Calculated properties

At the MGGAC level, tetragonal MgAgCu₂(100) surface in I-4m2, no. 119 (3.8 Å film) shows a calculated band gap of 0.00 eV.

At the GW (G₀W₀@r2SCAN) level, BiSb3P4S4 in P1 shows a calculated band gap of 1.66 eV.

According to PBEsol, tetragonal Ag₈Sn(001) surface in I4/mmm, no. 139 (4.1 Å film) has a calculated band gap of 0.00 eV.

According to HSE06, the (001) surface of Pd2In in Pnma (8.2 Å film) has a calculated band gap of 0.00 eV.

According to HISS, an ultrathin sheet of monoclinic Hf₂SnSSe₅ in Cm, no. 8 (1 layer) has a calculated band gap of 1.29 eV.

At the r2SCAN+SOC level, orthorhombic HfTi₂Ru₄Al in Pmmm, no. 47 shows a calculated band gap of 0.00 eV.

According to LDA, ScPd2Pb in Fm-3m has a calculated band gap of 0.00 eV.

According to HSE06, orthorhombic NbPt₂ in Fmmm, no. 69 has a calculated band gap of 0.00 eV.

At the rev-vdW-DF2 level, tetragonal SrPd₂ZnAl in I-4m2, no. 119 shows a calculated band gap of 0.00 eV.

According to HSE06, hexagonal Ti₂PtNiAl₂(11-20) surface in P-6m2, no. 187 (4.3 Å film) has a calculated band gap of 0.00 eV.

According to HSE06, hexagonal Ti₂PBi(11-20) surface in P6₃/mmc, no. 194 (7.3 Å film) has a calculated band gap of 0.00 eV.

According to HSE06, a slab cut parallel to the (110) plane of Ti₂TaBi (about 12 Å thick, with Sb for the outermost Bi) has a calculated band gap of 0.00 eV.

At the HSE06 level, the (0001) surface of hexagonal K3Bi in P63/mmc (21.7 Å film) shows a calculated band gap of 0.57 eV.

At the HSE06 level, trigonal Rh₇Ni₂ in P-31m, no. 162 shows a calculated band gap of 0.00 eV.

At the HISS level, tetragonal ordered MgS₀.₅Te₀.₅(110) surface in I-42d, no. 122 (4.3 Å film) shows a calculated band gap of 4.23 eV.

According to HSE06, monoclinic Ba₂ZnNSb in P2₁/m, no. 11 has a calculated band gap of 1.03 eV.